Simulation summary

formula; space group; functional; Debye temperature Θ_D from the average sound velocity [K]; experiment
ordered Ba₀.₇₅Sr₀.₂₅GaSi; #187; PET-OMAD-S (machine-learned potential); 313.5; -
PdPt₃Si₂; #21; r2SCAN; 300.4; -
CaF2; Pnma; PBEsol; 439.2; CaF2 (Fm-3m): Debye temperature = 474 K (representative value)
HfIr₂La; #123; PBEsol; 213.5; -
BaMg₅P₄; #164; SG4; 398.9; -
ordered Sn₀.₆Ge₀.₄; #44; GFN1-xTB (tight binding); 195.9; -
CuLa₃O₆; #10; PBEsol; 392.9; -
Hf₃NNi; #63; PBEsol; 365.7; -